formula	symmetry	theory	remark	top zone-centre optical mode [1/cm]
FeNi6	I4/mmm	EAM (force field)	without LO-TO splitting	448
BaAuSbTe3	P21/m	DFT (PBEsol)	without LO-TO splitting	148
InAuCuBi	P3m1	DFT (PBEsol)	without LO-TO splitting	200
RbKNaSb	F-43m	DFT (PBEsol)	without LO-TO splitting	128
PdGa3Sn	P21/m	DFT (PBEsol)	without LO-TO splitting	221
W4Ir5Zn	P4/mmm	DFT (PBEsol)	without LO-TO splitting	227
Tl5F3Br2	C2/m	r2SCAN meta-GGA	without LO-TO splitting	246
Sc4CoCu3	P4/mmm	SevenNet-l3i5 (machine-learned potential)	without LO-TO splitting	267
ordered W0.5Mo0.5Pt2	P4/mmm	PET-OMAD-S (machine-learned potential)	without LO-TO splitting	234
Pd6SnTe2	P-62m	DFT (PBEsol)	without LO-TO splitting	188
TiMo3Ga2C2	P3m1	PET-MAD-S 1.6 (machine-learned potential)	without LO-TO splitting	594
CoNi3Cu2	P-3m1	EAM (force field)	without LO-TO splitting	308